The reaction O-[C4H12NSi]* + MoO2Cl2 → O-MoOCl2(O[C4H12NSi])* at a full inhibitor layer of bis(dimethylamino)dimethylsilane (bound by SiMe2(NMe2)2 + H* → SiC4H12N* + C2H7N; 1.8 per nm²), less one molecule per cell, on amorphous Al2O3 with 7.2 OH per nm² (1.11 nm² cell) was studied in optB88-vdW//r2SCAN+rVV10 (remark: not checked against measurements; an unconfirmed saddle; one patch of a glass that a learned potential made; other bonds change too; the slab has a lower form), where its transition-state level, with the zero of energy at the separated reactants equals -0.34 eV and its Ea from the adsorbed state equals 1.04 eV.
The reaction N-H* + Ru(cymene)(chd) → N-Ru(cymene)(chd·H)* (Ru(cymene)(chd) = (1,3-cyclohexadiene)(p-cymene)ruthenium) at a full inhibitor layer of acetylacetone (enol) (bound by Hacac + NH2* → C5H7O2* + NH3; 3.4 per nm²), less one molecule per cell, on amorphous Si3N4 with 4.3 NH2 and 4.3 NH per 100 Å² of surface (1.16 nm² cell) was studied in HSE06-D3(BJ)//r2SCAN+rVV10 (remark: not checked against measurements; a higher saddle may lie on the way; a spectator ligand has slipped on or left its metal; from a constrained structure, not a true saddle; its edge-sharing tetrahedra may be unusually reactive; one patch of a glass that a learned potential made; the slab has a lower form), where its transition-state level, with the zero of energy at the separated reactants equals 4.11 eV and its ΔETS = ETS(with inhibitor) − ETS(without inhibitor), best site on each surface equals 3.47 eV.
The reaction [C2H2N3]* + Ru(tmm)(CO)3 → [C2H2N3]Ru(tmm)(CO)2* + CO (Ru(tmm)(CO)3 = tricarbonyl(trimethylenemethane)ruthenium) at a full inhibitor layer of 1,2,4-triazole (bound by triazole + OH* → C2H2N3* + H2O; 3.4 per nm²) on amorphous SiO2 surface bearing 4.1 OH groups per nm² (1.45 nm² cell) was studied in optB88-vdW//r2SCAN+rVV10 (remark: not checked against measurements; an unconfirmed saddle; one patch of a glass that a learned potential made; the slab has a lower form), where its transition-state level, with the zero of energy at the separated reactants equals 1.05 eV and its Ea from the adsorbed state equals 1.82 eV.
The reaction MoOCl4 → MoCl4* + O* at a full inhibitor layer of acetylacetone (enol) (bound by Hacac → C5H7O2* + ½ H2; 3.3 per nm²) on bare Mo(110) (1.54 nm² cell) was studied in rev-vdW-DF2//r2SCAN+rVV10 (remark: not checked against measurements; from a constrained structure, not a true saddle; the inhibitors move aside, over an unknown barrier), where its transition-state level, with the zero of energy at the separated reactants equals -0.29 eV and its ΔETS = ETS(with inhibitor) − ETS(without inhibitor), best site on each surface equals 5.37 eV.
Within HSE06-D3(BJ)//r2SCAN+rVV10, the reaction MoCl5 → MoCl4* + Cl* at a full inhibitor layer of (dimethylamino)trimethylsilane (bound by SiMe3(NMe2) + H* → SiC3H9* + C2H7N; 3.4 per nm²), less one molecule per cell, on amorphous TiO2 surface bearing 4.1 OH groups per nm² (1.46 nm² cell) (remark: not checked against measurements; from a constrained structure, not a true saddle; one patch of a glass that a learned potential made) is found to have a transition-state level, with the zero of energy at the separated reactants of -0.83 eV, an Ea from the adsorbed state of 0.23 eV and a ΔETS = ETS(with inhibitor) − ETS(without inhibitor), best site on each surface of 0.74 eV.
The reaction [C6H17N2Si]* + Ru(chd)(CO)3 → [C6H17N2Si]Ru(chd)(CO)2* + CO (Ru(chd)(CO)3 = tricarbonyl(1,3-cyclohexadiene)ruthenium) at a full inhibitor layer of bis(dimethylamino)dimethylsilane (bound by SiMe2(NMe2)2 → SiC6H17N2* + ½ H2; 1.9 per nm²) on bare (0001) face of ruthenium (1.57 nm² cell) was studied in optB88-vdW//r2SCAN+rVV10 (remark: not checked against measurements; a spectator ligand has slipped on or left its metal; from a constrained structure, not a true saddle; the true top may be higher), where its transition-state level, with the zero of energy at the separated reactants equals 1.19 eV and its Ea from the adsorbed state equals 1.90 eV.
The reaction Si-CH3 + HCl → Si-Cl + CH4 of one molecule with one Si-CH3 bond in porous OSG (SiCOH) network of composition Si27C18O45H54 with three Si atoms for every two methyl groups (lowest found in a search over such bonds) was studied in PBE0-D3(BJ) on r2SCAN+rVV10 geometries (remark: barely checked against measurements; the glass is a bond-switching model; probably about 0.2 eV too low, to judge by coupled cluster on molecules), where its reaction barrier measured from the free molecule and the empty glass equals 1.50 eV.
Within PBE0-D3(BJ) on r2SCAN+rVV10 geometries, the reaction Si-O + H2 → Si-H + H-O of one molecule with one Si-O bond in amorphous SiO2 with one OH group per six Si atoms (Si36O75H6 model) (at one 1.63 Å bond picked for a low transition state, with the attacked Si bonded to 4 O, and the leaving O to 2 Si at an angle of 138° to the bond) (remark: barely checked against measurements; the glass is a bond-switching model; probably about 0.2 eV too low, to judge by coupled cluster on molecules) is found to have a reaction barrier measured from the free molecule and the empty glass of 1.99 eV and a reaction barrier measured from the molecule's most stable state beside the bond of 2.12 eV.
Within rev-vdW-DF2//r2SCAN+rVV10, the reaction Hf(NMe2)4 → HfC8H24N4(H)* (in which the surface's O-H bond parts, with what it took from the surface in brackets; Hf(NMe2)4 = tetrakis(dimethylamido)hafnium) at a full inhibitor layer of methoxytrimethylsilane (bound by SiMe3(OMe) + H* → SiC3H9* + CH4O; 2.5 per nm²), less one molecule per cell, on amorphous HfO2 surface bearing 6.7 OH groups per nm² (1.19 nm² cell) (remark: not checked against measurements; from a constrained structure, not a true saddle; one patch of a glass that a learned potential made) is found to have a transition-state level, with the zero of energy at the separated reactants of -0.44 eV, an Ea from the adsorbed state of 0.39 eV and a ΔETS = ETS(with inhibitor) − ETS(without inhibitor), best site on each surface of 1.43 eV.
The reaction [C5H7O2]* + MoO2Cl2 → Cl* + [C5H7O2]MoO2Cl* at a full inhibitor layer of acetylacetone (enol) (bound by Hacac + OH* → C5H7O2* + H2O; 3.0 per nm²), less one molecule per cell, on hydroxylated ZrO2(-111) in the monoclinic phase, with 4.5 bridging OH/nm² (1.33 nm² cell) was studied in ωB97M-V//r2SCAN+rVV10 (remark: not checked against measurements; the reference layer relaxed to a lower form), where its transition-state level, with the zero of energy at the separated reactants equals -0.41 eV, its Ea from the adsorbed state equals 1.12 eV and its reaction energy before product desorption, relative to the separated reactants equals -0.90 eV.
Within r2SCAN+rVV10, the reaction [C2H3O2]* + MoO2Cl2 → Cl* + [C2H3O2]MoO2Cl* at a full inhibitor layer of acetic acid (bound by AcOH → C2H3O2* + ½ H2; 6.7 per nm²) on bare (111) face of copper (1.48 nm² cell) (remark: not checked against measurements; from a constrained structure, not a true saddle; the top may be a constrained point on the way into the layer) is found to have a transition-state level, with the zero of energy at the separated reactants of -0.10 eV.
Within r2SCAN on r2SCAN+rVV10 geometries, the reaction Si-O + NH3 → Si-NH2 + H-O of one molecule with one Si-O bond in amorphous organosilica (SiCOH) with a quarter of its siloxane linkages replaced by Si-CH2-Si (represented by Si32C16O48H32) (at one 1.62 Å bond picked as typical, with the attacked Si bonded to 4 O, and the leaving O to 2 Si at an angle of 136° to the bond) (remark: barely checked against measurements; the glass is a bond-switching model; probably about 0.2 eV too low, to judge by coupled cluster on molecules) is found to have a reaction barrier measured from the free molecule and the empty glass of 2.28 eV and a reaction barrier measured from the molecule's most stable state beside the bond of 2.22 eV.
Within HSE06-D3(BJ)//r2SCAN+rVV10, the reaction RuO3(OH)* + H2 → RuHO2(OH)2* on AlN(0001), with NH2 on three in four of the top Al atoms and NH3 on the rest, carrying the product of N-H* + RuO4 → N-RuO3(OH)* (1.00 nm² cell) (remark: not checked against measurements; the polar slab has an unscreened field; the reference surface relaxed to a lower form; the surface rearranged as it relaxed) is found to have a transition-state level, with the zero of energy at the separated reactants of 2.06 eV and a largest step barrier relative to a minimum on the path of 2.14 eV.
Within rev-vdW-DF2//r2SCAN+rVV10, the reaction MoO2Cl2 → MoO2Cl2* (between the inhibitors) at a full inhibitor layer of butylamine (bound by BuNH2 → C4H10N* + ½ H2; 5.6 per nm²) on clean TiN(100) (1.78 nm² cell) (remark: not checked against measurements; the top may be a constrained point on the way into the layer) is found to have a transition-state level, with the zero of energy at the separated reactants of 0.15 eV and an Ea from the adsorbed state of 0.70 eV.
The reaction Ru(tmm)(CO)3 → Ru(tmm)(CO)2* + CO (Ru(tmm)(CO)3 = tricarbonyl(trimethylenemethane)ruthenium) at a full inhibitor layer of (dimethylamino)trimethylsilane (bound by SiMe3(NMe2) + H* → SiC3H9* + C2H7N; 3.9 per nm²), less one molecule per cell, on amorphous Ta2O5 with 4.7 OH per nm² (1.27 nm² cell) was studied in HSE06-D3(BJ)//r2SCAN+rVV10 (remark: not checked against measurements; one patch of a glass that a learned potential made; the slab has a lower form), where its transition-state level, with the zero of energy at the separated reactants equals 1.63 eV, its Ea from the adsorbed state equals 2.17 eV, its ΔETS = ETS(with inhibitor) − ETS(without inhibitor), best site on each surface equals 0.98 eV, its reaction energy before product desorption, relative to the separated reactants equals 1.40 eV and its energy of the separated products relative to the separated reactants equals 1.41 eV.
Within rev-vdW-DF2//r2SCAN+rVV10, the reaction aniline → NHPh* + H* (by N-H scission, with further changes of bonds) on clean C54-TiSi2(001) surface (1.57 nm² cell) (remark: r2SCAN+rVV10 missed its lab check on barriers; other bonds change too; the slab has a lower form) is found to have a transition-state level, with the zero of energy at the separated reactants of -0.56 eV.
The reaction HfCl4 → HfCl3* + Cl* at a full inhibitor layer of butanethiol (bound by BuSH + OH* → C4H9S* + H2O; 5.7 per nm²), less one molecule per cell, on OH-terminated wz-CoO(0001), 5.7 bridge-bonded OH per nm², a model for cobalt's native oxide (1.40 nm² cell) was studied in rev-vdW-DF2//r2SCAN+rVV10 (remark: not checked against measurements; from a constrained structure, not a true saddle; the top may be a constrained point on the way into the layer; this method nearly closes the oxide's gap), where its transition-state level, with the zero of energy at the separated reactants equals 0.64 eV and its ΔETS = ETS(with inhibitor) − ETS(without inhibitor), best site on each surface equals 2.98 eV.
The reaction Si-O + H2 → Si-H + H-O of one molecule with one Si-O bond in P-doped silica glass (PSG, atomic P/Si = 1/8, Si32P4O74 supercell) (mean over 3 typical bonds) was studied in r2SCAN on r2SCAN+rVV10 geometries (remark: barely checked against measurements; the glass is a bond-switching model; probably about 0.2 eV too low, to judge by coupled cluster on molecules), where its reaction barrier measured from the free molecule and the empty glass equals 2.80 eV and its reaction barrier measured from the molecule's most stable state beside the bond equals 2.71 eV.
The reaction [C5H14NSi]* + Mo(NMe2)4 → NMe2* + [C5H14NSi]Mo(NMe2)3* (Mo(NMe2)4 = tetrakis(dimethylamido)molybdenum) at a full inhibitor layer of (dimethylamino)trimethylsilane (bound by SiMe3(NMe2) → SiC5H14N* + ½ H2; 2.0 per nm²) on bare (110) face of tungsten (1.48 nm² cell) was studied in r2SCAN+rVV10 (remark: not checked against measurements), where its transition-state level, with the zero of energy at the separated reactants equals 2.03 eV, its Ea from the adsorbed state equals 2.63 eV and its reaction energy before product desorption, relative to the separated reactants equals 0.39 eV.
The reaction Si-H + NH3 → Si-NH2 + H2 of one molecule with one Si-H bond in amorphous hydrogenated silicon carbonitride (a-SiCN:H) containing 21 at.% hydrogen (Si46N32C26H28 model) (at one 1.47 Å bond picked as typical, with the attacked Si bonded to 1 H, 2 N and 1 C, and the leaving H to 1 Si) was studied in r2SCAN+rVV10 (remark: barely checked against measurements; the glass is a bond-switching model; other bonds change too; this glass's gap and easiest reactions may be those of defects; probably about 0.2 eV too low, to judge by coupled cluster on molecules; the highest of 2 saddles), where its reaction barrier measured from the free molecule and the empty glass equals 2.08 eV and its reaction barrier measured from the molecule's most stable state beside the bond equals 1.77 eV.